DFT results

[ωB97X-D3(BJ)] encounter complex of ZrF4 and HN(CH3)2 in the gas-phase protolysis yielding Zr(N(CH3)2)F3 and HF, singlet state: d(Zr–F) for the bond broken by the reaction = 1.93 Å, Mayer bond order for the zirconium–fluorine bond that undergoes cleavage in the reaction = 0.86, d(H–N) for the bond broken by the reaction = 1.02 Å, Mayer bond order for the hydrogen–nitrogen bond that undergoes cleavage in the reaction = 0.95, distance between the Zr and N atoms that become bonded in the reaction = 2.42 Å, Mayer bond order of the Zr–N bond formed in the reaction = 0.32